Crystal	Space group	Case	Method	Result
Ta2TiCN2	Pm	-	GGA-PBEsol	electronic DOS in a window of about ±0.4 eV centered on the Fermi energy 0.394 states/eV per atom
MnP-type nickel monosilicide	-	As_Si defect, 25% As doping	PW91	electronic DOS in a window of about ±0.4 eV centered on the Fermi energy 0.369 states/eV per atom
intermetallic Fe₇Co₄Ni₃	P4/mmm, tetragonal	-	GGA-PBEsol	electronic DOS in a window of about ±0.4 eV centered on the Fermi energy 1.054 states/eV per atom; spin polarization near the Fermi level -68.11 %; largest on-site spin moment 2.720 μB
Cr3Si-type Mo₃Os	-	Oᵢ× defect, 32-atom host supercell	r²SCAN	electronic DOS in a window of about ±0.4 eV centered on the Fermi energy 0.847 states/eV per atom
FeMoAs₂ (iron molybdenum arsenide)	Pmn2₁, orthorhombic	W_Mo defect, 25% W doping	GGA-PBEsol	electronic DOS in a window of about ±0.4 eV centered on the Fermi energy 0.715 states/eV per atom; spin polarization near the Fermi level -45.15 %; total magnetic moment per cell 8.024 μB; largest on-site spin moment 1.947 μB
ordered Hf₀.₅Ti₀.₅N	P4/mmm, tetragonal	P_N defect (next to 2 Hf and 4 Ti), 6.25% P doping	GGA-PBEsol	electronic DOS in a window of about ±0.4 eV centered on the Fermi energy 0.392 states/eV per atom
Zr₄C₃N	R3̄m, rhombohedral	F_N defect, on 1 of 4 sublattice sites	GGA-PBE	electronic DOS in a window of about ±0.4 eV centered on the Fermi energy 0.238 states/eV per atom
W₃MoGe₃Si₅	Cm, monoclinic	Zn_Ge defect (next to 1 Ge, 4 Si and 5 W), 16.7% Zn doping	GGA-PBEsol	electronic DOS in a window of about ±0.4 eV centered on the Fermi energy 0.266 states/eV per atom
ordered Zr₀.₂₅Ti₀.₇₅Si	Pm, monoclinic	W_Zr defect, on 1 of 4 sublattice sites	DFT-LDA	electronic DOS in a window of about ±0.4 eV centered on the Fermi energy 0.407 states/eV per atom
Ta2NbN3	P3	neutral Nb vacancy (6-fold site), 36-atom cell	GGA-PBEsol	electronic DOS in a window of about ±0.4 eV centered on the Fermi energy 0.201 states/eV per atom
Ti₈C₅ (titanium carbide)	R3̄m, rhombohedral	-	GGA-PBE	electronic DOS in a window of about ±0.4 eV centered on the Fermi energy 0.488 states/eV per atom
ordered Hf₀.₂₅Ti₀.₇₅Si₂	C2, monoclinic	Ga_Si defect (next to 2 Si and 4 Ti), on 1 of 24 sublattice sites	r²SCAN	electronic DOS in a window of about ±0.4 eV centered on the Fermi energy 0.247 states/eV per atom
Ti₂Ta₂NbVC₆	Amm2, orthorhombic	Va_C× defect (site 5 of 6), 24-atom host supercell	MS2	electronic DOS in a window of about ±0.4 eV centered on the Fermi energy 0.391 states/eV per atom
Zr2CN	R-3m	neutral C vacancy, 28-atom cell	GGA-PBEsol	electronic DOS in a window of about ±0.4 eV centered on the Fermi energy 0.267 states/eV per atom
titanium monosilicide	Cmmm, orthorhombic	-	r²SCAN+SOC	electronic DOS in a window of about ±0.4 eV centered on the Fermi energy 0.547 states/eV per atom
WIrO₄ (tungsten iridium oxide)	I4₁md, tetragonal	v_Ir× defect, 24-atom host supercell	GGA-PBEsol	electronic DOS in a window of about ±0.4 eV centered on the Fermi energy 0.293 states/eV per atom
W₂MoN₃ (tungsten molybdenum nitride)	P6̄m2, hexagonal	-	DFT-LDA	electronic DOS in a window of about ±0.4 eV centered on the Fermi energy 0.510 states/eV per atom
γ-platinum dibismuthide	-	v_Bi× defect (site 2 of 3), 27-atom host supercell	GGA-PBE	electronic DOS in a window of about ±0.4 eV centered on the Fermi energy 0.479 states/eV per atom
WMoP₂As₂	Cm, monoclinic	Te_As defect (5-fold site), 12.5% Te doping	GGA-PBEsol	electronic DOS in a window of about ±0.4 eV centered on the Fermi energy 0.275 states/eV per atom
Ti₅C₂N₃	R3̄m, rhombohedral	B_C defect, 25% B doping	GGA-PBE	electronic DOS in a window of about ±0.4 eV centered on the Fermi energy 0.348 states/eV per atom
SrAl4	I4/mmm	Y substituting for Sr, 1 in 5	WC	electronic DOS in a window of about ±0.4 eV centered on the Fermi energy 0.366 states/eV per atom
ordered Sn₀.₂₅Ge₀.₁₂₅Si₀.₆₂₅	R3m, rhombohedral	Ga_Si defect (next to 4 Sn), 20% Ga doping	GGA-PBEsol	electronic DOS in a window of about ±0.4 eV centered on the Fermi energy 0.171 states/eV per atom
BaCuP	P63/mmc	Zn substituting for Cu, 25% Zn	GGA-PBE	electronic DOS in a window of about ±0.4 eV centered on the Fermi energy 0.339 states/eV per atom
intermetallic YTh₃	Pm3̄m, cubic	v_Th× defect, 32-atom host supercell	GGA-PBEsol	electronic DOS in a window of about ±0.4 eV centered on the Fermi energy 1.598 states/eV per atom